Simulation summary

Within GGA-PBEsol, NbZrGe2O8 (P-4m2, No. 115) (under 3 GPa) is found to have a ΔV/V0 of -1.833 %.

Cs3AuTe (P63/mmc, No. 194) (under 2 GPa) was studied in GGA-PBEsol, where its ΔV/V0 equals -19.09 %.

LaKO2 (P63/mmc, No. 194) (under 1.5 GPa) was studied in GGA-PBEsol, where its ΔV/V0 equals -2.056 %.

Within GGA-PBEsol, Sn2CO2 (I-4m2, No. 119) (under 1.5 GPa) is found to have a ΔV/V0 of -1.600 %.

Sc2S2Se (I-4m2, No. 119) (under 6 GPa) was studied in DFT-LDA, where its ΔV/V0 equals -6.893 %.

Within GGA-PBE, MoN (P63/mmc, No. 194) (under 12 GPa) is found to have a ΔV/V0 of -3.151 %.

Within rev-vdW-DF2, MgSn3O4 (P4mm, No. 99) (under 1 GPa) is found to have a ΔV/V0 of -4.466 %.

Within GGA-PBEsol, Zn2HfSnO6 (R3, No. 146) (under 8 GPa) is found to have a ΔV/V0 of -3.903 %.

Within GGA-PBE, Pb2HfTiO6 (P4/mmm) (at 2 GPa) is found to have a ΔV/V0 of -1.159 %.

Within rev-vdW-DF2, ZnPbS2 (P4mm, No. 99) (under 3 GPa) is found to have a ΔV/V0 of -6.030 %.

Within GGA-PBEsol, smithsonite (ZnCO3) (under 5 GPa) is found to have a ΔV/V0 of -3.589 %.

Ru4Pt2NiAl7 (P4mm, No. 99) (under 2 GPa) was studied in r²SCAN, where its ΔV/V0 equals -0.925 %.

Within GGA-PBEsol, ZrRuBi (P-62m, No. 189) (under 2 GPa) is found to have a ΔV/V0 of -1.234 %.

Within GGA-PBE, alpha-quartz SiO2 (P3121, No. 152) (under 10 GPa) is found to have a ΔV/V0 of -17.39 %.

NbOCl3 (P42/mnm) (at 3 GPa) was studied in r2SCAN+D3(BJ), where its ΔV/V0 equals -10.58 %.

AsAl3B2N6 (P3m1, No. 156) (under 1.5 GPa) was studied in rev-vdW-DF2, where its ΔV/V0 equals -0.963 %.

Mg4Zn3O7 (R3m, No. 160) (under 4 GPa) was studied in GGA-PBE, where its ΔV/V0 equals -2.381 %.

TiTa2Nb2N5 (R3m) (at 4 GPa) was studied in GGA-PBE, where its ΔV/V0 equals -1.267 %.

Within GGA-PBE, Ga2AsSb (P-4m2, No. 115) (under 2 GPa) is found to have a ΔV/V0 of -3.148 %.

Within PBE+D3(BJ), Al2B2N3As (R3m, No. 160) (under 1 GPa) is found to have a ΔV/V0 of -0.977 %.

Within r2SCAN+D3(BJ), Hf3Ta2Se8Te2 (P3m1, No. 156) (under 1.5 GPa) is found to have a ΔV/V0 of -4.006 %.

Within GGA-PBEsol, LaAl3C3 (P63/mmc, No. 194) (under 3 GPa) is found to have a ΔV/V0 of -1.938 %.

Within GGA-PBEsol, Hf5MoC4 (P-3m1, No. 164) (under 2 GPa) is found to have a ΔV/V0 of -1.238 %.

Within GGA-PBE, InAlSb2 (R3m, No. 160) (under 4 GPa) is found to have a ΔV/V0 of -7.538 %.

In2GaAlO6 (P-6m2, No. 187) (under 9 GPa) was studied in GGA-PBE, where its ΔV/V0 equals -4.524 %.

Within GGA-PBEsol, Co6TiSiGe5 (P6mm, No. 183) (under 10 GPa) is found to have a ΔV/V0 of -4.427 %.

sellaite (MgF2) (under 2.5 GPa) was studied in r²SCAN, where its ΔV/V0 equals -2.132 %.

Ta3V3GaGe (R3) (at 20 GPa) was studied in GGA-PBEsol, where its ΔV/V0 equals -8.349 %.

MgSnN2 (R3m, No. 160) (under 5 GPa) was studied in GGA-PBE, where its ΔV/V0 equals -3.958 %.

Hf2Pb3C3Sn2 (R3m, No. 160) (under 4 GPa) was studied in DFT-LDA, where its ΔV/V0 equals -3.825 %.

Within GGA-PBEsol, InAl2Sb3 (P3m1, No. 156) (under 3 GPa) is found to have a ΔV/V0 of -5.200 %.

Within GGA-PBE, Mg5Zn3S8 (R3m) (at 5 GPa) is found to have a ΔV/V0 of -5.575 %.